First-principles data

Compound & Functional & Remark & Thermodynamic threshold energy at 0 K [eV] \\
\hline
gas-phase dissociative electron attachment e⁻ + GeH2(OMe)2 → GeH(OMe)2 + H⁻ & ωB97M-V//ωB97X-D3(BJ) & not checked against measurements & 2.71 \\
gas-phase dissociative electron attachment e⁻ + MoCp(NO) → MoCp + NO⁻ & r²SCAN-D4//ωB97X-D3(BJ) & not checked against measurements; a ground state's spin is unsure & 3.47 \\
dissociative electron ionisation of an isolated PF$_{2}$Cl molecule into PFCl⁺, atomic fluorine and 2 outgoing electrons & PBE0-D3(BJ)//ωB97X-D3(BJ) & not checked against measurements & 13.95 \\
Ru(OH)$_{2}$⁺ + OH⁻ channel in the electron-impact ion-pair dissociation of gas-phase Ru(OH)$_{3}$ & r²SCAN-D4//ωB97X-D3(BJ) & not checked against measurements; a ground state's spin is unsure & 10.01 \\
gas-phase dissociative electron attachment e⁻ + Te(OH)(OMe) → Te(OH)⁻ + OCH3 & r²SCAN-D4//ωB97X-D3(BJ) & not checked against measurements & 0.45 \\
gas-phase dissociative ionization e⁻ + Si(OMe)3(O2CH) → Si(OMe)2(O2CH) + OCH3⁺ (rearranged) + 2 e⁻ & ωB97M-V//ωB97X-D3(BJ) & not checked against measurements & 12.16 \\
gas-phase ion-pair dissociation e⁻ + PbBr$_{3}$ → PbBr$_{2}$⁺ + Br⁻ + e⁻ & B2GP-PLYP-D3(BJ)//ωB97X-D3(BJ) & not checked against measurements & 6.89 \\
gas-phase ion-pair formation e⁻ + SiMe3(NHMe) → SiMe3⁻ + NHMe⁺ (rearranged) + e⁻ & B2GP-PLYP-D3(BJ)//ωB97X-D3(BJ) & not checked against measurements & 9.49 \\
gas-phase dissociative ionization e⁻ + GeMeEt → GeEt⁺ + CH3 + 2 e⁻ & PBE0-D3(BJ)//ωB97X-D3(BJ) & not checked against measurements & 9.49 \\
the gas-phase ion-pair formation e⁻ + GeMe3(OSiMe3) → GeMe2(OSiMe3)⁺ + CH3⁻ + e⁻ & B2GP-PLYP-D3(BJ)//ωB97X-D3(BJ) & not checked against measurements & 9.59 \\
gas-phase dissociative electron attachment e⁻ + In(C5Me5)Me2 → In(C5Me5)Me + CH3⁻ & ωB97M-V//ωB97X-D3(BJ) & not checked against measurements & 2.43 \\
the gas-phase dissociative electron attachment e⁻ + GeMe2Br → GeMe2 + Br⁻ & PBE0-D3(BJ)//ωB97X-D3(BJ) & not checked against measurements; a structure keeps a stray imaginary mode & -0.55 \\